Li5CdAg6Sn4 in Fmm2
functional: PBE
average distance d_avg from Cd to the 12 nearest atoms: 3.032 Å